Simulation summary

When a Zn atom (bonded to 4 O and 1 H; to 4 O without the defect; 1.87 Å from the defect) at an O vacancy holding one H (charge -1; as H on metal; the missing O was bonded to 1 Ga and 2 Zn; nearest metals Zn at 1.6 Å, Zn at 1.9 Å, Ga at 2.0 Å, Zn at 2.9 Å and Ga at 3.3 Å) in amorphous In-Ga-Zn-O (In:Ga:Zn = 1:1:2) is calculated with HSE06 on r²SCAN geometries (remark: such values missed their lab check; a learned potential made the glass; it may ionize in a larger cell; metals trap two of the electrons, and in HSE06 such forms are almost never as stable as charge +1), the QCC C_Q for Zn-67 is 28.5 MHz.

We ran HSE06 on r²SCAN geometries on a Zn atom (bonded to 4 O; 2.40 Å from the defect) at interstitial H (charge -1; as a hydroxyl; nearest metals Zn at 2.4 Å, Zn at 2.5 Å, Ga at 2.8 Å, Ga at 2.9 Å and Zn at 2.9 Å) in amorphous In-Ga-Zn-O (In:Ga:Zn = 1:3:6) (remark: such values missed their lab check; a learned potential made the glass; it may ionize in a larger cell; metals trap two of the electrons, and in HSE06 such forms are almost never as stable as charge +1) and found that its QCC C_Q for Zn-67 is -18.5 MHz.

We ran HSE06 on r²SCAN geometries on a Zn atom (bonded to 4 O and 1 H; to 5 O without the defect; 1.80 Å from the defect) at an O vacancy holding two H (charge 0; as two H on metals; the missing O was bonded to 2 In, 1 Ga and 1 Zn; nearest metals Ga at 2.1 Å, In at 2.2 Å, Zn at 2.3 Å, In at 2.5 Å and Zn at 3.2 Å) in InGaZnO<sub>4</sub> (amorphous) (remark: such values missed their lab check; a learned potential made the glass; the sign means little, as η is near 1) and found that its QCC C_Q for Zn-67 is -19.6 MHz.

When a Zn atom (bonded to 4 O; to 3 O without the defect; 2.52 Å from the defect) at interstitial H (charge -1; as a hydroxyl; nearest metals Zn at 2.3 Å, Zn at 2.4 Å, Ga at 2.5 Å, Zn at 2.5 Å and Zn at 2.6 Å) in amorphous Ga-Zn oxide (Ga:Zn = 1:5) is calculated with r2SCAN meta-GGA (remark: such values missed their lab check; a learned potential made the glass; it may ionize in a larger cell; metals trap two of the electrons, and in HSE06 such forms are almost never as stable as charge +1; includes a lasting rearrangement of the glass; the sign means little, as η is near 1), the QCC C_Q for Zn-67 is -28.3 MHz and the EFG asymmetry parameter η is 0.99.

When a Zn atom (bonded to 5 O; 3.77 Å from the defect) at an O vacancy (charge 0; the missing O was bonded to 2 In and 1 Ga; nearest metals Ga at 1.5 Å, In at 1.8 Å, Zn at 3.2 Å, In at 3.3 Å and Zn at 3.4 Å) in amorphous In-Ga-Zn-O (In:Ga:Zn = 5:1:6) is calculated with LAK on r²SCAN geometries (remark: such values missed their lab check; a learned potential made the glass; includes a lasting rearrangement of the glass), the QCC C_Q for Zn-67 is 11.6 MHz.

We ran LAK on r²SCAN geometries on a Zn atom (bonded to 4 O; to 5 O without the defect; 2.21 Å from the defect) at an O vacancy holding two H (charge +2; as one H on metal and a hydroxyl; the missing O was bonded to 1 Ga and 3 Zn; nearest metals Ga at 1.7 Å, Zn at 2.1 Å, Zn at 2.2 Å, Zn at 2.7 Å and Ga at 3.0 Å) in amorphous In-Ga-Zn-O (In:Ga:Zn = 1:3:2) (remark: such values missed their lab check; a learned potential made the glass; includes a lasting rearrangement of the glass; the sign means little, as η is near 1) and found that its QCC C_Q for Zn-67 is 25.7 MHz.

When a Zn atom (bonded to 4 O; 3.75 Å from the defect) at interstitial H (charge -1; as a hydroxyl; nearest metals Zn at 2.5 Å, Zn at 2.7 Å, Zn at 2.8 Å, Ga at 2.9 Å and Ga at 3.0 Å) in amorphous Ga-Zn oxide (Ga:Zn = 1:2) is calculated with HSE06 on r²SCAN geometries (remark: such values missed their lab check; a learned potential made the glass; it may ionize in a larger cell; metals trap two of the electrons, and in HSE06 such forms are almost never as stable as charge +1; the sign means little, as η is near 1), the QCC C_Q for Zn-67 is -14.1 MHz.

When a Zn atom (bonded to 4 O; 3.93 Å from the defect) at an O vacancy (charge 0; the missing O was bonded to 1 In, 1 Ga and 1 Zn; nearest metals Ga at 1.4 Å, Zn at 1.5 Å, In at 2.8 Å, Ga at 3.3 Å and Zn at 3.5 Å) in amorphous In-Ga-Zn-O (In:Ga:Zn = 1:1:4) is calculated with HSE06 on r²SCAN geometries (remark: such values missed their lab check; a learned potential made the glass), the QCC C_Q for Zn-67 is 14.8 MHz.